First-principles data

According to PET-OMat-S+D3(BJ) (machine-learned potential), Ta substituting for Y (site 2 of 3) in monoclinic Y2O3 [C2/m] (1 in 18) has a substitutional energy of 4.68 eV.
At the r2SCAN+rVV10 level, a chromium-on-aluminum substitution (CrAl) in A15 AlMo3 (1 of 8 replaced) shows a substitutional energy of 1.99 eV.
According to MACE-MPA-0 (machine-learned potential), Mg substituting for Sc in YScAl2N4 [P2/m] (1 in 4) has a substitutional energy of 1.92 eV.
According to DFT-PBEsol, a boron-on-sulfur substitution (BS) (site 1 of 2) in Sc8P3S4O [R-3m] (1 of 8 replaced) has a substitutional energy of 3.15 eV.
At the PET-OMat-S (machine-learned potential) level, Au substituting for Pd (site 2 of 3) in Ca4Pd3Sb8 [P-4m2] (1 in 6) shows a substitutional energy of 0.63 eV.
At the DFT-PBEsol level, Mg substituting for Ti (site 2 of 4) in Ti5NbC3 [C2/m] (1 in 20) shows a substitutional energy of 2.16 eV.
According to DFT-HSE06, S substituting for N in OsCd2C6N6 [P-31m] (1 in 18) (remark: doubtful: it includes the strain energy of another functional's geometry) has a substitutional energy of 2.46 eV.
According to r2SCAN+D3(BJ)-ATM, a nitrogen-on-oxygen substitution (NO) (site 2 of 2) in Sn2TiO6 [P42/mnm] (1 of 24 replaced) has a substitutional energy of 4.72 eV.
At the DFT-PBEsol level, Pd substituting for Al (4-fold site) in Ca2Al2O5 [Ima2] (1 in 8) shows a substitutional energy of 8.53 eV.
At the DFT-PBEsol level, an oxygen-on-nitrogen substitution (ON) in ZnRuBa2N [P4/mmm] (1 of 6 replaced) shows a substitutional energy of -2.39 eV.
At the DFT-HSE06 level, a tantalum-on-titanium substitution (TaTi) in cobalt orthotitanate [Imma] (1 of 4 replaced) (remark: not the ground state; doubtful: it includes the strain energy of another functional's geometry) shows a substitutional energy of 1.28 eV.
At the DFT-HSE06 level, Cr substituting for Mn in MnTe2 [Cmcm] (1 in 8) (remark: doubtful: it includes the strain energy of another functional's geometry) shows a substitutional energy of 0.36 eV.
At the AM05 level, a tellurium-on-cadmium substitution (TeCd) in chalcopyrite cadmium tin phosphide (1 of 8 replaced) (remark: doubtful: it includes the strain energy of another functional's geometry) shows a substitutional energy of 2.37 eV.
At the DFT-HSE06 level, a hafnium-on-titanium substitution (HfTi) (site 1 of 8) in TaTi2 [P21/m] (1 of 32 replaced) (remark: doubtful: the cell isn't fully relaxed) shows a substitutional energy of 0.02 eV.
At the DFT-r2SCAN level, a germanium-on-silicon substitution (GeSi) in wurtzite-stannite HgCu2SiSe4 (1 of 4 replaced) shows a substitutional energy of 0.47 eV.
At the BEEF-vdW level, Si substituting for Al (5-fold site) in Y3Ag3Al8 [C2/m] (1 in 16) (remark: doubtful: it includes the strain energy of another functional's geometry) shows a substitutional energy of 0.22 eV.
At the DFT-r2SCAN level, Sc substituting for Ti in TiRu2Ni2Al3 [Cm] (1 in 4) shows a substitutional energy of 0.22 eV.
At the PET-MAD-S 1.6 (machine-learned potential) level, a nitrogen-on-arsenic substitution (NAs) (site 2 of 5) in Ga2In2BAs5 [Cm] (1 of 15 replaced) shows a substitutional energy of 1.01 eV.
At the DFT-HSE06 level, a tin-on-zirconium substitution (SnZr) (site 1 of 2) in Zr4Sr3BaO12 [Pm] (1 of 8 replaced) shows a substitutional energy of 5.60 eV.
At the DFT-PBEsol level, H substituting for C (4-fold site) in Al8C3N4 [R-3m] (1 in 9) shows a substitutional energy of 0.81 eV.
According to DFT-r2SCAN, a calcium-on-lutetium substitution (CaLu) in CuLuSi [P63/mmc] (1 of 8 replaced) has a substitutional energy of 0.70 eV.
At the vdW-DF3-opt2 level, a zinc-on-gold substitution (ZnAu) (4-fold site) in Al4Au3Sr2Sb [P-4m2] (1 of 12 replaced) (remark: doubtful: it includes the strain energy of another functional's geometry) shows a substitutional energy of 0.72 eV.
According to rVV10, Sb substituting for Sn (site 2 of 2) in Sn2PtS3Se3 [P3m1] (1 in 8) has a substitutional energy of 0.74 eV.
At the DFT-PBEsol level, a silver-on-aluminum substitution (AgAl) in AlRu2Nb [Fm-3m] (1 of 8 replaced) shows a substitutional energy of 3.16 eV.
According to DFT-PBEsol, a palladium-on-gold substitution (PdAu) (next to 2 Au and 10 Cu) in Cu13Au3 [Amm2] (1 of 6 replaced) has a substitutional energy of -0.32 eV.
At the mBEEF level, Pb substituting for Nb (4-fold site) in Nb5Si3 [Fmmm] (1 in 20) (remark: doubtful: it includes the strain energy of another functional's geometry) shows a substitutional energy of 4.92 eV.
According to DFT-HSE06, Ag substituting for Pt (next to 3 Ca, 3 In, 1 La and 4 Pt) in CaLaPt4In2 [P-6m2] (1 in 16) (remark: doubtful) has a substitutional energy of 1.07 eV.
At the DFT-PBEsol level, a phosphorus-on-nitrogen substitution (PN) (site 1 of 2) in Hf5ScN6 [C2/m] (1 of 18 replaced) shows a substitutional energy of 3.56 eV.
According to OFR2, an indium-on-germanium substitution (InGe) in AlCo2Ge [P4/mmm] (1 of 8 replaced) (remark: doubtful: it includes the strain energy of another functional's geometry) has a substitutional energy of 0.08 eV.
At the PET-OMat-S (machine-learned potential) level, B substituting for S in Zr5Pb3S [P63/mcm] (1 in 4) shows a substitutional energy of 1.66 eV.
According to DFT-PBEsol, Sb substituting for Sn (site 2 of 2) in Sr9Sn3O2 [P-3m1] (1 in 6) has a substitutional energy of -0.34 eV.
At the r2SCAN+rVV10 level, a selenium-on-lead substitution (SePb) (site 1 of 2) in red lead [Pbam] (1 of 12 replaced) shows a substitutional energy of 1.56 eV.